Calculated properties

AgCu2Al4 in I4mm, (100) surface, 6.9 Å film by WC (remark: doubtful: the cell's symmetry or starting geometry may have kept it from a lower structure) => surface formation energy 1.37 J/m²